Calculated properties

wurtzite AlN in P63mc, Si on Al's site next to interstitial N, charge -1, spin 1/2, about C1 symmetry, nucleus: N with 3 Al at 1.84 to 1.95 Å and 1 Si at 1.85 Å, 1.85 Å from the atom with the most spin
functional: PBEsol on HSE06 geometries
remark: this charge is never the stable one
isotropic ¹⁴N hyperfine coupling a: 32.5 MHz
axial ¹⁴N hyperfine coupling b (A∥ = a + 2b): 2.48 MHz
net spin on the atom (in its Voronoi cell): 0.065 electrons